With r²SCAN+D3(BJ)-ATM, we obtain for InGa3PSb2As [Pmm2] (-3% uniaxial strain along [001]) a total energy per atom referenced to zero strain of 4.948 meV/atom and a uniaxial stress (tension positive) of -1.954 GPa.
With PBEsol, we obtain for 10H-zinc monosulfide (-0.8% equibiaxial strain in (0001)) a total energy per atom referenced to zero strain of 1.239 meV/atom and a half-trace of the in-plane stress tensor (compression negative) of -1.303 GPa.
With PET-OMat-S (machine-learned potential), we obtain for CdZn4Se2Te3 [R3m, no. 160] (-2% strain applied along the [1-100] axis) a total energy per atom referenced to zero strain of 1.884 meV/atom and a uniaxial stress (tension positive) of -1.064 GPa.
With r²SCAN+SOC, we obtain for InGaS2Se [Cm, no. 8] (ε_biax = +2.25% in the (001) plane, all other strains zero) a total energy per atom referenced to zero strain of 6.048 meV/atom and a half-trace of the in-plane stress tensor (compression negative) of 1.619 GPa.